First-principles data

Compound, Symmetry, Case, Functional, Remark, Result
low quartz (SiO₂), -, "Hf–vacancy defect pair (Hf_{Si}–Va_{O}), charge +1, spin 1/2, about C1 symmetry, nucleus: O with 2 Si at 1.60 to 1.62 Å, 3.84 Å from the atom with the most spin", DD-PBE0 on HSE06 geometries, this charge is never the stable one, ¹⁷O Fermi contact term -2.71 MHz; ¹⁷O anisotropic HFCC A_aniso (A∥ = A_iso + 2A_aniso) -0.62 MHz; ¹⁷O NQCC -5.47 MHz; atomic spin population (Voronoi partitioning) 0.003 electrons
polar orthorhombic HfO₂, "Pca2₁, No. 29", "C–vacancy defect pair (C_{O}–Va_{O}), charge -1, spin 1/2, on the O site with 3 Hf at a mean 2.10 Å and the O site with 4 Hf at a mean 2.18 Å, about C1 symmetry, nucleus: O with 3 Hf at 2.06 to 2.16 Å, 2.09 Å from the atom with the most spin", hybrid DFT (HSE06), this charge is never the stable one; the electron may be partly the host's own, ¹⁷O Fermi contact term -10.1 MHz; ¹⁷O anisotropic HFCC A_aniso (A∥ = A_iso + 2A_aniso) -2.78 MHz; ¹⁷O NQCC 1.33 MHz; quadrupolar asymmetry parameter η_Q 0.55; atomic spin population (Voronoi partitioning) 0.043 electrons; PAW-sphere s spin population of the atom 0.001 electrons
α-Al₂O₃, -, "C interstitial (Cᵢ), charge +3, spin 1/2, about C1 symmetry, nucleus: O with 4 Al at 1.86 to 1.98 Å, 2.44 Å from the atom with the most spin", hybrid DFT (HSE06), "a lower, rearranged state exists", ¹⁷O Fermi contact term -15.6 MHz; ¹⁷O anisotropic HFCC A_aniso (A∥ = A_iso + 2A_aniso) -6.71 MHz; ¹⁷O NQCC 2.63 MHz; quadrupolar asymmetry parameter η_Q 0.36; atomic spin population (Voronoi partitioning) 0.038 electrons; PAW-sphere s spin population of the atom 0.002 electrons